Computed values

When the (100) surface of Al₄RhLu₂Si₂ in I4/mmm, tetragonal is calculated with r2SCAN meta-GGA, the γ_surf is 1.4 J/m^2.
We ran DFT (PBEsol) on the (11-23) surface of Y2Co3Si in R-3m (no spin) and found that its workfunction is 3.5 eV.
We ran HSE06 hybrid DFT on AgNaO in I4/mmm, tetragonal and found that its calculated minimum direct band gap is 2.63 eV and its calculated band gap with SOC is 2.40 eV.
We ran r2SCAN meta-GGA on TlPt in P6₃/mmc, hexagonal and found that its V/N is 22 Å3/atom.
When ZnBeO2 in Pna21 is calculated with r2SCAN meta-GGA, the shear modulus of elasticity is 88 GPa and the elastic modulus is 228 GPa.
We ran HSE06 hybrid DFT on ScInAs₂O₈ in C2/m, monoclinic and found that its calculated band gap is 4.6 eV.
When SnHgAg₂Te₂Se₂ in C2, monoclinic is calculated with r2SCAN+rVV10, the shear modulus of elasticity is 12 GPa and the elastic modulus is 33 GPa.
As measured, ZnSiAs2 (I-42d) has a band gap of 1.7 eV (chalcopyrite, 300 K, direct). When chalcopyrite ZnSiAs₂ is calculated with G0W0 with spin-orbit coupling, the calculated band gap is 1.8 eV.
We ran r2SCAN meta-GGA on the (21-30) surface of Zr5Pb3Si in P63/mcm and found that its γ_surf is 1.4 J/m^2.
When the (110) surface of CeIr2 in Fd-3m is calculated with r2SCAN meta-GGA, the γ_surf is 1.8 J/m^2.
We ran r2SCAN meta-GGA on NiNdGe in Pnma, orthorhombic and found that its shear modulus of elasticity is 45 GPa and its elastic modulus is 114 GPa.
When the (011) surface of Mn2CrSbO6 in P21/c is calculated with HSE06, as a correction to r2SCAN+U+rVV10 (remark: about 0.9 eV more on a face of like energy), the HSE06 ionisation potential (IP) is 5.76 eV and the E_vac − E_CBM (HSE06, most stable face) is 2.20 eV.
When CuMg₃Ca in Pnma, orthorhombic is calculated with r2SCAN meta-GGA, the net spin moment is 0.0 μ_B/atom.
We ran r2SCAN meta-GGA on AlGa₂Zr₄C₆ in P6₃/mmc, hexagonal (no spin) and found that its V/N is 13 Å3/atom.
We ran DFT (PBEsol) on Ru₃LaB₂ in P6/mmm, hexagonal and found that its crystal density is 9.65 g/cm3, its energy relative to competing phases is 2 meV per atom and its density of states at the Fermi level is 0.62 per eV per atom.
We ran RPBE on the (110) surface of D03 Fe₃Ge and found that its adsorption energy of atomic oxygen at the GGA-RPBE level is -0.55 eV, its adsorption energy of atomic carbon at the GGA-RPBE level is 1.36 eV and its ΔE_C* − ΔE_O* (RPBE) is 1.91 eV.